First-principles data

Calculations on the initial uptake of SnCl4 with no inhibitor on (2×1)-reconstructed Ge(100) with each dimer atom capped by a single H compared with amorphous SiO<sub>2</sub> bearing 4.1 OH/nm² (precursor partial pressure 10 Pa) with transition-state theory on r2SCAN+rVV10 (no better than guessing on published processes) (remark: this method missed its lab check on sticking probabilities; first steps on ideal surfaces, not a film's selectivity; one patch of a glass that a learned potential made; the slab has a lower form; this approach missed its lab check on selectivity; uptake on H-terminated Ge is rough; uptake on SiO2 may be too low) yield a log10 of the uptake rate on hydrogen-terminated germanium relative to SiO<sub>2</sub> at 400 °C of -4.1 and a log10 of the uptake rate on hydrogen-terminated germanium relative to SiO<sub>2</sub> at 550 °C of -3.1.